* tetragonal strontium iron rhodium arsenide (SrFeRhAs₂) (No. 119), neutral V_Sr center, 25-atom supercell, referenced to the pure elements: MS-B86bl (remark: doubtful: it includes the strain energy of another functional's geometry) E_f 2.4 eV